r²SCAN gives an O atom (bonded to 1 In and 3 Zn; 2.70 Å from the defect) at an O vacancy holding one H (charge +1; as H on metal; the missing O was bonded to 2 In, 1 Ga and 1 Zn; nearest metals Ga at 1.8 Å, In at 2.2 Å, In at 2.3 Å, Zn at 2.4 Å and In at 3.6 Å) in amorphous InGaZnO4 (cooled at 270 K/ps) (remark: not checked against measurements; a learned potential made the glass; without the cell's charged background, about 0.2 eV higher per unit of positive charge; with the core hole its sign may differ) an initial-state O 1s binding-energy shift (relative to its element's mean in the defect-free film) of 0.79 eV and an initial-state O 1s binding-energy shift (relative to the same atom without the defect) of 0.52 eV.

HSE06 on r2SCAN+rVV10 geometries predicts that 2H-MoS$_2$:Ta (P63/mmc, 12.5% Mo-site substitution, [Ta] = 2.3×10²¹ cm⁻³) (bulk layered material, ordered neutral dopants, lattice constants fixed at pristine r2SCAN+rVV10 values, SOC neglected) (remark: not checked against measurements) has an energy of the conduction valley at K relative to the band edge (undoped host) of 0.002 eV.

harmonic transition-state theory on optB88-vdW//rev-vdW-DF2 gives the reaction Si2H6* → SiH3SiH2* + H* on Mo(110) precovered with 8.9 Cl per nm² (1.12 nm² cell) (remark: the same calculation in rev-vdW-DF2 missed its lab check on clean surfaces' barriers; the layer rearranges into a higher form than its reference, and a lower one may exist; an adsorbed state may be short-lived; the barrier may be far too high, as the top wasn't joined to the reactant; getting through the layer probably has a higher barrier; no saddle, as the path falls straight to the products) a log10 of the backward rate constant in s⁻¹ (300 °C, per site at unit coverages) of 7.2.

HSE06 on r2SCAN geometries predicts that a recoiling Si atom in SiO$_2$ (α-quartz phase, one run, 39.1 eV primary knock-on atom with 4 bonds to O, 180 atoms, T = 0 K, initial velocity along [0.5 0.5 -1 -0.51] at 36° to one of its bond vectors, aimed 0.7 Å off the O atom 3.4 Å ahead) (remark: not checked against measurements) has an energy stored in the relaxed damage of 8.63 eV.

r2SCAN + Boltzmann transport with a constant relaxation time gives Heusler Ni2ZrIn (Fm-3m) (r2SCAN structure) (remark: this method missed its lab check on Hall coefficients for a constant mean free path; the mean Hall coefficient's sign depends on the scattering that is assumed) an ordinary weak-field Hall coefficient at 295 K (negative if electron-like) of 0.102 ×10⁻¹⁰ m³/C.

r²SCAN predicts that As on Ru's site at the coherent twin boundary on (10-11) in Ru (P6$_3$/mmc, #194) has a Bader charge of As (on the tighter site in the fault plane) of -0.16 e, a distance from As to its nearest atom (on the tighter site in the fault plane) of 2.522 Å, a Bader charge of As (far from the fault) of -0.16 e, a distance from As to its nearest atom (far from the fault) of 2.667 Å and a relaxation volume (far from the fault) of 1.3 Å³.

optB88-vdW//rev-vdW-DF2 gives the reaction Ni(Me-amd)2* + H* → Ni(Me-amd)* + HMe-amd* on Ni/Si-terminated NiSi(111) (HMe-amd: N,N'-dimethylacetamidine, Me-amd: N,N'-dimethylacetamidinate) (remark: the same calculation in rev-vdW-DF2 missed its lab check) an activation barrier from the separately adsorbed reactants of 1.73 eV.

ωB97M-V//ωB97X-D3(BJ) gives the gas-phase DEA channel AlH(OH$_2$) + e⁻ → Al(OH$_2$)⁻ (rearranged) + H (remark: not checked against measurements; a structure keeps a stray imaginary mode) a thermochemical threshold energy at 0 K of 0.36 eV.

r2SCAN+rVV10 predicts that HfO$_2$ in the polar orthorhombic Pca2_1 phase ((111)-oriented film, ε = +2% (biaxial), monodomain, x1 along the long cell axis, x3 along P referenced to fluorite) (remark: not checked against measurements) has a piezoelectric constant d33,f of a clamped film (along its normal) of -1.06 pm/V.

r2SCAN on HSE06 geometries predicts that Cu on Ga's site in β-Ga2O3 (C2/m) (charge 0, spin 1, on the Ga site with 6 O at a mean 2.00 Å, about Cs symmetry, nucleus: Ga with 6 O at 1.94 to 2.08 Å, 3.04 Å from the atom with the most spin, mean of 2 alike) (remark: the isotropic part lacks core polarization; in a test radical the isotropic part was over 25% off the all-electron value) has an isotropic ⁶⁹Ga hyperfine coupling a of -17.6 MHz and an axial ⁶⁹Ga hyperfine coupling b (A∥ = a + 2b) of 0.45 MHz.

a collision-limit estimate on ωB97M-V//PBE0-D3(BJ) predicts that the gas-phase reaction La(NEt2)3 → La(NEt2)2 + NEt2 (remark: not checked against measurements) has a log10 of an upper bound on the high-pressure rate constant in s⁻¹ (200 °C) of -17.8, a log10 of an upper bound on the high-pressure rate constant in s⁻¹ (300 °C) of -11.1 and a log10 of an upper bound on the high-pressure rate constant in s⁻¹ (400 °C) of -6.4.

r2SCAN+rVV10 predicts that an N atom (bonded to 3 H, and to Al of the surface) of intact adsorbed NH3 on Al$_2$O$_3$ (amorphous, 7.2 surface OH per nm²) (adsorbed at a surface density of 0.90 × 10¹⁴ per cm²) (remark: one small patch, and a learned potential made the glass; the surface is metastable, as it has a lower form) has a shortest bond length N-H of 1.01 Å, a longest bond length N-H of 1.02 Å, a bond length N-Al (to the surface) of 2.04 Å and a height above the adsorbate-free surface's top heavy atom of 0.0 Å.